When Sc<sub>4</sub>HfZr<sub>3</sub>N<sub>8</sub> in R-3m, No. 166 is calculated with r2SCAN meta-GGA, the absorption of a small sphere in water (400 to 700 nm) is 42 μm²/μm³ and the absorption of a small sphere in water (700 to 1350 nm) is 3.5 μm²/μm³.